Computed values

compound  symmetry  system  theory  remark  result
elemental ruthenium (Ru)  P63/mmc, hexagonal  ordered alloy formed by replacing 1 out of every 16 Ru atoms with Cr, cell formula Ru15Cr, SG P-6m2, charge 0, tensile axis [0001], other σij = 0  r²SCAN  -  dilatation at 1% applied strain in tension 0.6 %; dilatation at 2.5% applied strain in tension 1.5 %; dilatation at 5% applied strain in tension 3.1 %; dilatation at 7.5% applied strain in tension 4.9 %; dilatation at 10% applied strain in tension 6.6 %; dilatation at 12.5% applied strain in tension 8.0 %
TiAl  P4/mmm  L10 structure, in shear on (111) along [1-10], other stresses relaxed  r²SCAN  run without spin, though a magnetic state lies lower at the highest stress  relative volume change at 21% shear strain 0.5 %; relative volume change at 22.8% shear strain 0.6 %; relative volume change at 24.5% shear strain 0.7 %
diantimony tritelluride (Sb2Te3)  R-3m, rhombohedral  tetradymite structure, tensile loading in the [0001] direction, all other stress components relaxed to zero  r²SCAN+rVV10  -  dilatation at 1% applied strain in tension 0.6 %; dilatation at 2.5% applied strain in tension 1.7 %; dilatation at 5% applied strain in tension 3.5 %; dilatation at 7.5% applied strain in tension 5.5 %; dilatation at 8.8% applied strain in tension 6.6 %; dilatation at 10% applied strain in tension 7.8 %
cobalt monoaluminide (CoAl)  Pm-3m, cubic  under hydrostatic tension  r²SCAN  run without spin, though a magnetic state lies lower at the highest stress  ΔV/V0 at an average linear strain of 12% 40.5 %; ΔV/V0 at an average linear strain of 14% 48.2 %; ΔV/V0 at an average linear strain of 16% 56.1 %; ΔV/V0 at an average linear strain of 18% 64.3 %; ΔV/V0 at an average linear strain of 20% 72.8 %
indium monophosphide (InP)  F-43m, cubic  ordered alloy formed by replacing 1 out of every 8 P atoms with Sb, cell formula In8P7Sb, SG F-43m, charge 0, tensile axis [111], other σij = 0  r²SCAN  -  dilatation at 1% applied strain in tension 0.5 %; dilatation at 2.5% applied strain in tension 1.4 %; dilatation at 5% applied strain in tension 2.9 %; dilatation at 7.5% applied strain in tension 4.5 %; dilatation at 10% applied strain in tension 6.4 %; dilatation at 12.5% applied strain in tension 8.3 %
cobalt disilicide (CoSi2)  Fm-3m, cubic  fluorite structure, uniaxial tension along [211], all other stress components relaxed  r²SCAN  -  dilatation at 1% applied strain in tension 0.4 %; dilatation at 2.5% applied strain in tension 0.9 %; dilatation at 5% applied strain in tension 1.9 %; dilatation at 7.5% applied strain in tension 2.8 %
boron nitride (BN)  P63mc, hexagonal  hexagonal wurtzite, tensile loading parallel to [10-10], cell otherwise free to deform  r²SCAN  -  dilatation at 11.2% applied strain in tension 9.7 %; dilatation at 11.9% applied strain in tension 10.2 %; dilatation at 12.5% applied strain in tension 10.8 %
aluminium arsenide (AlAs)  F-43m, cubic  (110)[001] shear loading, all other σij = 0  r²SCAN  -  relative volume change at 1.4% shear strain 0.0 %; relative volume change at 3.5% shear strain 0.0 %; relative volume change at 7% shear strain 0.0 %; relative volume change at 10.5% shear strain 0.0 %; relative volume change at 14% shear strain 0.0 %; relative volume change at 17.5% shear strain 0.1 %